DFT results

formula; symmetry; system; theory; remark; result; measured
Ti2CoAl5; P4/mmm; under 4.5 GPa; DFT (PBEsol); -; volume 14.0 Å³ per atom; -
Sc4SbS2; Cmcm; (001) in-plane biaxial strain of -4.5%; PET-OMAD-S (machine-learned potential); -; "energy relative to the unstrained cell 35.29 meV/atom; mean in-plane stress, positive in tension -6.235 GPa"; -
Zr4S2Se5Te; P3m1; -1% biaxial strain in the (0001) plane; r2SCAN+D3(BJ); -; computed band gap 0.00 eV; -
Cs2WO3; P-62c; -; DFT (r2SCAN); -; "shear modulus (Hill average) 5.91 GPa; Young's modulus (Hill average) 16.26 GPa; Poisson's ratio (Hill average) 0.375; longitudinal speed of sound in a polycrystal 2.487 km/s; transverse speed of sound in a polycrystal 1.112 km/s"; -
VPd3; Pm-3m; -; AM05; -; formation energy -0.24 eV per atom; -
L12 TiCo3; -; -; SevenNet-l3i5 (machine-learned potential); -; formation energy -0.31 eV per atom; -
Y3Co7Ir2; R-3m; -; DFT (PBEsol); -; formation energy -0.21 eV per atom; -
Y3Sc2GaN6; Pmm2; -; SCAN; doubtful: it includes the strain energy of another functional's geometry; formation energy -1.68 eV per atom; -
BaAgTeF; P4/nmm; -; DFT (PBEsol); -; "elastic constant C33 51.01 GPa; elastic constant C44 16.83 GPa; Poisson's ratio (Hill average) 0.336; longitudinal speed of sound in a polycrystal 3.268 km/s; transverse speed of sound in a polycrystal 1.624 km/s; elastic Debye temperature 188.6 K"; -
Pr2Fe2O3Se2; I4/mmm; -; SOGGA; -; "density of states within about 0.2 eV of the Fermi level 2.549 states/eV per atom; spin polarisation near the Fermi level 73.60 %; largest spin moment on one atom 3.032 μB"; -
4H-SiC; P6_3mc; [1-100]–[11-20] shear strain: +1.5%; TASK; -; computed smallest direct gap 4.090 eV; unstrained SiC (cubic, F-43m): smallest direct gap 6.0 eV (300 K)
Cs2FeBrF6; I4/mmm; uniaxial [110] strain of +1.2%; PBEsol+DMFT; -; computed band gap 4.16 eV; -
BaIrGeO6; P312; -; TM; -; formation energy -1.61 eV per atom; -
V4N; Pm-3m; (110) in-plane biaxial strain of -0.5%; DFT (r2SCAN); -; "density of states within about 0.2 eV of the Fermi level 1.130 states/eV per atom; energy relative to the unstrained cell -0.383 meV/atom; mean in-plane stress, positive in tension 0.922 GPa"; -
Ba3NiO4; R-3c; -; hybrid DFT (HSE06); -; computed band gap 3.43 eV; -
Ca5Al4Sn; P4/mmm; -; MACE-MPA-0 (machine-learned potential); -; formation energy -0.28 eV per atom; -
EuOBr; R-3m; -; hybrid DFT (HSE06); -; largest spin moment on one atom 5.913 μB; -
LiSc2BiO6; R3; (0001) in-plane biaxial strain of -2.25%; DFT (PBEsol); -; "hole mass (harmonic mean over directions) 1.757 m_e; energy relative to the unstrained cell 10.02 meV/atom; mean in-plane stress, positive in tension -6.130 GPa"; -
Ta2Nb2SiC2; R3m; -; PET-OMat-S (machine-learned potential); -; volume 14.2 Å³ per atom; -
VS2H; R3m; uniaxial [1-100] strain of +3%; rVV10; -; computed smallest direct gap 1.736 eV; -
Li2HPS4; P1; -; DFT-LDA; -; hole mass (harmonic mean over directions) 1.352 m_e; -
Ti12FeCo3; C2/m; -1% biaxial strain in the (001) plane; DFT (PBEsol); -; computed band gap 0.00 eV; -
CsRb2CoO4; I-4m2; -; DFT (r2SCAN); doubtful; mean electron effective mass 2.81 electron masses; -
Nb4CoNi3Ge4; I-42m; -; DFT (r2SCAN); -; density of states within about 0.4 eV of the Fermi level 0.687 states/eV per atom; -